Compound; Symmetry; Case; Functional; Remark; E_surf [J/m2]
MgSnCoF6 (magnesium tin cobalt fluoride); P312, trigonal; (11-20) facet, 10.6 Å film; GGA-PBEsol; doubtful: two programs disagree under PBEsol; 0.38
LiN3 (lithium nitride); R-3m, rhombohedral; (11-20) facet, 6.5 Å film; TM; doubtful: it includes the strain energy of another functional's geometry; 0.27
Mg-Zn-Al compound MgZn2Al2; I4/mmm, tetragonal; (100) facet, 7.7 Å film; DFT-LDA; doubtful: it includes the strain energy of another functional's geometry; 1.15
W-Pt compound WPt8; I4/mmm, tetragonal; (001) facet, 3.9 Å film; PET-OMAD-S (machine-learned potential); -; 2.30
Co4PdNi; P-6m2; (11-20) surface, 6.3 Å film; GGA-PBEsol; -; 2.54
MoCu5; P4/mmm; (110) surface, 5.4 Å film; MACE-MPA-0 (machine-learned potential); -; 1.61
NbVO5 (niobium vanadium oxide); P4/nmm, tetragonal; (100) facet, 10.2 Å film; HSE; -; 0.68
In5AlAs3Sb3; Amm2; (010) surface, 8.6 Å film; r²SCAN; doubtful: it includes the strain energy of another functional's geometry; 0.33
Pt-Ni-Cu compound PtNi2Cu5; I4/mmm, tetragonal; (100) facet, 3.6 Å film; r²SCAN; doubtful; 1.97
La6SbTe3S2(010) slab; C2/m, monoclinic; 19.6 Å film; GGA-PBEsol; -; 0.94
CoTi2Ge2; P4/mbm; (100) surface, 6.1 Å film; GGA-PBEsol; -; 1.89
ScInSe2 (scandium indium selenide); R-3m, rhombohedral; (11-20) facet, 9.6 Å film; GGA-PBEsol; -; 0.64